Ru substituted for one Si atom 5.1 Å below the Si-terminated C49-TiSi2(021) surface, axes a < c < b
functional: rev-vdW-DF2
remark: the real surface would probably be partly covered by its own adatoms
vertical offset of Ru above the highest atoms of the clean substrate: -5.28 Å
shift of Ru from its lattice site: 0.43 Å
r(Ru–nearest Si): 2.49 Å
r(Ru–nearest Ti): 2.54 Å
Ru Bader charge: -0.90 e
greatest distance moved by a host atom: 0.22 Å